rhombohedral HgWF6 (R-3m); r²SCAN; mass per unit volume 5.265 g/cm3; mean NN distance 2.040 Å; a-axis length 5.869 Å; length of lattice vector c 15.81 Å; average nearest-neighbor distance at the 6-coordinate W site 1.856 Å
monoclinic Ca2HgO2Cl2 (C2/m); r²SCAN; mass per unit volume 4.571 g/cm3; mean NN distance 2.378 Å; a-axis length 12.14 Å; b lattice parameter 3.631 Å; length of lattice vector c 8.022 Å; interaxial angle β in the conventional cell 128.0 °
monoclinic C8H18As2O4 (C2/m); r²SCAN+D3(BJ); mass per unit volume 1.631 g/cm3; mean NN distance 1.146 Å; a-axis length 12.98 Å; b lattice parameter 6.867 Å; length of lattice vector c 8.036 Å; interaxial angle β in the conventional cell 111.2 °
hexagonal CuSi (P6_3/mmc); r²SCAN; mass per unit volume 4.536 g/cm3; mean NN distance 2.336 Å; a-axis length 4.072 Å; length of lattice vector c 4.672 Å; shortest distance between copper and a neighbouring atom 2.336 Å
monoclinic FeNi8Ag2 (C2/m); GGA-PBEsol; mass per unit volume 9.648 g/cm3; mean NN distance 2.439 Å; a-axis length 13.02 Å; b lattice parameter 3.574 Å; length of lattice vector c 5.694 Å; interaxial angle β in the conventional cell 105.7 °
orthorhombic ZrAl2N (Cmmm); GGA-PBEsol; mass per unit volume 4.794 g/cm3; mean NN distance 2.095 Å; a-axis length 4.645 Å; b lattice parameter 8.007 Å; length of lattice vector c 2.966 Å; average nearest-neighbor distance at the 2-coordinate Al site 2.019 Å
Rb3K2LiAs2 (R-3m); HSE; mass per unit volume 2.942 g/cm3; mean NN distance 3.132 Å; a-axis length 5.869 Å; length of lattice vector c 27.90 Å; average distance from the As site to its first coordination shell 2.458 Å
monoclinic La2Zr2SiO9 (C2/m); r²SCAN; mass per unit volume 5.423 g/cm3; mean NN distance 1.934 Å; a-axis length 17.46 Å; b lattice parameter 6.103 Å; length of lattice vector c 7.803 Å; interaxial angle β in the conventional cell 111.3 °